When hydrolytic cleavage of the silicon–germanium bond of the SiGe model compound SiHF<sub>2</sub>-GeH<sub>3</sub> by H2O in an aqueous medium (associative mechanism, in pure water, 3 extra water molecules treated explicitly) is calculated with DLPNO-CCSD(T)/CBS//B3LYP-D4 plus ωB97M-V/SMD solvation (remark: this method missed its lab check; the change with temperature is unreliable; ωB97M-V's barriers for Ge and SiGe are far above those from measured etch rates), the log10 of the Eyring rate constant per bond (s⁻¹) in pure water at 80 °C is 1.2 and the log10 of the Eyring rate constant per bond (s⁻¹) in pure water at 160 °C is 2.0.
We ran r²SCAN-D4/SMD//B3LYP-D4 on aqueous-phase Si–F bond cleavage by H2O in a SiH(SiH<sub>3</sub>)<sub>2</sub>–F cluster representing silicon after halogen etching (associative mechanism, in pure water, 3 extra water molecules treated explicitly) (remark: this method missed its lab check; the change with temperature is unreliable) and found that its log10 of the Eyring rate constant per bond (s⁻¹) in pure water at 80 °C is 3.0 and its log10 of the Eyring rate constant per bond (s⁻¹) in pure water at 160 °C is 3.2.
When the oxidation of the Ge–Si bond in the SiGe cluster model GeH(SiH<sub>3</sub>)F-SiH<sub>3</sub> by H<sub>2</sub>O<sub>2</sub> in aqueous solution (stepwise oxidative pathway, 1 M etchant, 3 added explicit waters) is calculated with LC-ωPBE-D3(BJ)/SMD//B3LYP-D4 (remark: this method missed its lab check; the change with temperature is unreliable; ωB97M-V's barriers for Ge and SiGe are far above those from measured etch rates), the common logarithm of the transition-state theory (TST) rate per bond per second in 1 molar etchant at 80 °C is -7.5.
When the aqueous cleavage of the Si-N bond of Si(OH)3-N(SiH3)2 (a cluster model of silicon nitride) by F⁻ with NH4⁺ (3 further explicit waters, etchant at 1 mol/L, its parts already together, associative path) is calculated with LC-ωPBE-D3(BJ)/SMD//B3LYP-D4 (remark: this method missed its lab check; the change with temperature is unreliable; ωB97M-V's Si-N barriers are far below those from measured etch rates), the lg(k/s⁻¹) per bond from Eyring theory at 80 °C and c(preassociated etchant) = 1 mol/L is 2.2.
When Si-H bond oxidation by H<sub>2</sub>O<sub>2</sub> in water (SiGe cluster model SiH(GeH<sub>3</sub>)<sub>2</sub>-H) (stepwise oxidative pathway, 1 M etchant, 3 added explicit waters) is calculated with PBE0-D3(BJ)/SMD//B3LYP-D4 (remark: this method missed its lab check; the change with temperature is unreliable), the common logarithm of the transition-state theory (TST) rate per bond per second in 1 molar etchant at 80 °C is -8.0.
We ran LC-ωPBE-D3(BJ)/SMD//B3LYP-D4 on hydrolytic cleavage of the germanium–silicon bond of the SiGe model compound Ge(SiH<sub>3</sub>)F<sub>2</sub>-SiH<sub>3</sub> by H2O in an aqueous medium (direct reaction in pure water with 3 more waters included explicitly, no intermediate adduct) (remark: this method missed its lab check; the change with temperature is unreliable; ωB97M-V's barriers for Ge and SiGe are far above those from measured etch rates) and found that its log10 of the Eyring rate constant per bond (s⁻¹) in pure water at 80 °C is -13.7 and its log10 of the Eyring rate constant per bond (s⁻¹) in pure water at 160 °C is -10.2.
We ran LC-ωPBE-D3(BJ)/SMD//B3LYP-D4 on the aqueous cleavage of the Ge-Ge bond of GeF3-GeH3 (a cluster model of germanium) by HF (3 further explicit waters, etchant at 1 mol/L, associative path) (remark: this method missed its lab check; the change with temperature is unreliable; ωB97M-V's barriers for Ge and SiGe are far above those from measured etch rates) and found that its common logarithm of the transition-state theory (TST) rate per bond per second in 1 molar etchant at 80 °C is -16.5.
We ran ωB97M-V/C-PCM//B3LYP-D4 on the aqueous oxidation of the Si-H bond of Si(AsH2)(SiH3)(OH)-H (a cluster model of silicon with arsenic) by peracetic acid (3 further explicit waters, etchant at 1 mol/L, one-step oxidation) (remark: this method missed its lab check; the change with temperature is unreliable) and found that its common logarithm of the transition-state theory (TST) rate per bond per second in 1 molar etchant at 80 °C is -7.5.